DFT results

crystal; space group; functional; remark; energy of formation [eV/atom]
orthorhombic VNb2CN2; Amm2; PET-OMat-S (machine-learned potential); -; -0.8
tetragonal La5YAu4Ag2; I4mm; r²SCAN+SOC; -; -0.7
tetragonal Ca2HFCl2; P-4m2; RPA@r²SCAN; -; -2.6
Ca2FeAgO6; R-3; hybrid DFT (HSE06); doubtful: it includes the strain energy of another functional's geometry; -1.4
monoclinic ordered In0.25Ga0.75As; Pm; DFT (PBEsol); -; -0.3
monoclinic CsTlIn2I4; P2/m; DFT (PBEsol); -; -0.9
rhombohedral CdAlPSe; R3m; DFT (PBEsol); -; -0.5
trigonal Sr2PbS3; P-3m1; DFT-LDA; doubtful: it includes the strain energy of another functional's geometry; -1.7
hexagonal LiGeSb; P63mc; DFT (r2SCAN); -; -0.2
Ga2S5; C2/m; r²SCAN+D3(BJ); -; -0.5
monoclinic ordered In0.5Ga0.5P0.5Sb0.5; P21/m; PET-MAD-S 1.6 (machine-learned potential); -; 0.0
orthorhombic Ag2ZnTiS2Te2; Fmm2; hybrid DFT (HSE06); -; -0.6
rhombohedral C3GeSi6; R3m; LAK; doubtful: it includes the strain energy of another functional's geometry; 0.4
trigonal MgLaNi2Bi2; P-3m1; DFT-LDA; -; -0.4
tetragonal Hf2Zr8CuAu; I4/mmm; DFT (r2SCAN); -; -0.1
TaCu3; P4/mmm; DFT (PBEsol); -; 0.4
orthorhombic ordered In0.6Ga0.4N; Imm2; DFT (PBEsol); -; -0.2
cubic NiPt3Al8; Pm-3m; DFT (PBEsol); -; -0.8
monoclinic KZrPO5; C2/c; DFT (PBEsol); -; -2.8
Hg4Se3S; Amm2; DFT (PBEsol); -; -0.2
trigonal ordered SnHg0.5Zn1.5Te3; P3m1; MACE-MPA-0 (machine-learned potential); -; -0.3
rhombohedral hafnium(IV) nitride; R-3m; WC; -; -2.0
monoclinic GaIn4BAs6; Cm; hybrid DFT (HSE06); -; -0.2
rhombohedral AgAuTlBiCl6; R3; DFT (r2SCAN); -; -0.8